## bare monoclinic ZrO2(-111) substrate, ordered monolayer of the carboxylic acid C8H8O2 (R-COOH → RCOO* + H*, R = benzyl, H* on a surface anion), 2-molecule cell, 4.51 molecules/nm²
rev-vdW-DF2 results
remark: this kind of calculation missed its lab check; such tilts were far too large
mean θ_tilt (tail axis to surface normal): 30.5 °